Calculated properties

## trigonal O3Ti5Zr (space group P31m, No. 157)
r2SCAN results
heat of formation: -1.94 eV atom⁻¹

## monoclinic Bi6S2Se2Te5 (space group C2/m, No. 12)
PET-MAD-S 1.6+D3(BJ) (machine-learned potential) results
heat of formation: -0.36 eV atom⁻¹